Simulation summary

We ran DFT-PBEsol on Sr2Pt4CuAl3 [P-4m2] and found that its electronic density of states near the Fermi level (within about 0.4 eV) is 0.446 states/eV per atom.